First-principles data

[rev-vdW-DF2] H adatom on Rh(111) precovered with 2.0 CN per nm², 1.01 nm² of surface per periodic cell: d_min(H–Rh), adsorbate H to surface Rh = 1.83 Å